DFT results

AgLiS [Cmme, No. 67] was studied in DFT (r2SCAN), where its me* equals 0.47 m₀. Within HSE03, Mo3NbTaW [Cmm2, No. 35] is found to have a computed VBM–CBM gap of 0.00 eV. NiFe2 [Fd-3m, No. 227] was studied in hybrid DFT (HSE06), where its total magnetic moment per atom equals 2.18 μ_B/atom. Within DFT (r2SCAN), ZnHg4Se2Te3 [R3m, No. 160] (-3% biaxial strain in the (11-20) plane) is found to have a c-axis length of 53.36 Å, a mass density of 7.601 g/cm³, a mean distance to the closest neighbouring atom of 2.674 Å, a shortest Hg–neighbor distance in the first coordination shell of 2.631 Å, a maximum distance from Hg to its first-shell neighbors of 2.787 Å and a strain along the (11-20) plane normal of 3.210 %. SnPb2CaTe4 [P2/m, No. 10] (+2.4% uniaxial strain along [001]) was studied in hybrid DFT (HSE06), where its computed VBM–CBM gap equals 0.84 eV. PtCaGeSi2 [I4mm, No. 107] was studied in optB88-vdW, where its electronic density of states near the Fermi level (within about 0.2 eV) equals 0.293 states/eV per atom. P2Te2S [R-3m] was studied in vdW-DF2, where its me* equals 0.10 m₀. Al2BiSbO8 [Immm] was studied in DFT (PBEsol), where its atomic volume equals 10.7 Å³ per atom. Within DFT (PBEsol), IrTa2 [I4/mmm, No. 139] is found to have a ρλ figure of merit for basal-plane transport of 6.660 10⁻¹⁶ Ω m² and a (ρλ)_c of 8.322 10⁻¹⁶ Ω m². Within r2SCAN+SOC, Au4SiP [R-3m, No. 166] is found to have an atomic volume of 18.1 Å³ per atom. Within PET-OMat-S (machine-learned potential), Ga2SSe2 [Imm2, No. 44] (-1% biaxial strain in the (001) plane) is found to have an atomic volume of 25.1 Å³ per atom. Within rSCAN, SnAl3Ba2 [Pmm2, No. 25] (on the lattice of Ba2Ga3Sn) is found to have an electronic density of states near the Fermi level (within about 0.2 eV) of 0.501 states/eV per atom. Within DFT (PBEsol), MgY2 [P4/mmm] is found to have an atomic volume of 28.1 Å³ per atom. GaTa3 [Pm-3n, No. 223] was studied in rSCAN, where its electronic density of states near the Fermi level (within about 0.2 eV) equals 1.335 states/eV per atom. RbLiWO4 [I-4] (-3.6% uniaxial strain along [001], other dimensions held) was studied in DFT (PBEsol), where its computed VBM–CBM gap equals 5.13 eV. AgTeF6 [Fm-3m] (+1.6% biaxial strain in the (111) plane) was studied in hybrid DFT (HSE06), where its lowest q = 0 optical phonon frequency ν_opt (minus sign if imaginary) equals 35.66 1/cm. SrK2O2 [P-3m1, No. 164] was studied in DFT (PBEsol), where its mean distance to the closest neighbouring atom equals 2.546 Å, its a equals 3.787 Å and its average nearest-neighbor distance at the 7-coordinate K site equals 3.110 Å. K2Li2ThO4 [C2/m] (-2.25% biaxial strain in the (001) plane, other dimensions held) was studied in DFT (PBEsol), where its low-frequency dielectric constant equals 9.8. Within DFT (r2SCAN), NbTa3Ru2 [Amm2] is found to have an electronic density of states near the Fermi level (within about 0.4 eV) of 0.722 states/eV per atom and a Γ-point frequency of the computational cell's topmost phonon branch of 249.3 1/cm. Within PET-MAD-S 1.6 (machine-learned potential), AlGa5P3Sb3 [P3m1, No. 156] is found to have an atomic volume of 24.4 Å³ per atom. Within DFT (PBEsol), VTi2C3 [P-3m1, No. 164] is found to have an atomic volume of 9.5 Å³ per atom. Within AFQMC, AuLiH2 [R-3m, No. 166] is found to have a cohesive energy of 2.731 eV atom⁻¹. Zn5HgS3Se3 [P3m1, No. 156] was studied in hybrid DFT (HSE06), where its atomic volume equals 22.5 Å³ per atom. HgCuNaSiS4 [I-4, No. 82] was studied in hybrid DFT (HSE06), where its formation energy from the elements equals -0.68 eV atom⁻¹.